First-principles data

Formula & Space group & Case & Theory & Remark & Result \\
\hline
(1 0 0)-oriented Ti$_{5}$Pd surface & Cmmm & thickness t = 6.6 Å & r2SCAN & - & electronic DOS in a window of about ±0.2 eV centered on the Fermi energy 1.619 states/eV per atom \\
(1 1 0)-oriented TiVRuSn surface & F$\bar{4}$3m & thickness t = 11.1 Å & PBEsol & - & electronic DOS in a window of about ±0.2 eV centered on the Fermi energy 0.753 states/eV per atom; degree of spin polarisation around E$_{F}$ 30.15 %; largest on-site spin moment 2.290 μ_B \\
(0 0 1)-oriented CmAs surface & Fm$\bar{3}$m & thickness t = 11.6 Å & optB86b-vdW+SOC & - & electronic DOS in a window of about ±0.2 eV centered on the Fermi energy 0.194 states/eV per atom; largest on-site spin moment 6.460 μ_B; largest single-atom μ$_{orb}$ (magnitude) 0.112 μ_B \\
(11$\bar{2}$0)-oriented TiMo$_{2}$RuN$_{4}$ surface & P$\bar{3}$m1 & thickness t = 4.3 Å & r2SCAN & doubtful: the average over energy may be far from the value at the Fermi level itself, and can even change the other way & electronic DOS in a window of about ±0.2 eV centered on the Fermi energy 0.551 states/eV per atom \\